bare Cu(111) versus amorphous HfO2 with 6.7 OH per nm², initial uptake of tetrakis(tert-butoxo)hafnium after the inhibitor pyridine (100 Pa; a layer with a one-molecule gap in each cell wherever it stays), precursor at 10 Pa | transition-state theory on optB88-vdW//r²SCAN+rVV10 (no better than guessing on published processes) (remark: r2SCAN+rVV10 missed its lab check on sticking probabilities; first steps on ideal surfaces, not a film's selectivity; one patch of a glass that a learned potential made; the limits are for a further step that takes 1 s or no time; this approach missed its lab check on selectivity; uptake on Cu(111) is rough) | lower bound on log10 of the ratio of uptake rates, Cu(111) to HfO$_{2}$, at 250 °C -4.0 | lower bound on log10 of the ratio of uptake rates, Cu(111) to HfO$_{2}$, at 350 °C -6.5 | upper limit of log10(R_Cu(111)/R_HfO$_{2}$) for uptake at 250 °C -1.0 | upper limit of log10(R_Cu(111)/R_HfO$_{2}$) for uptake at 350 °C -2.1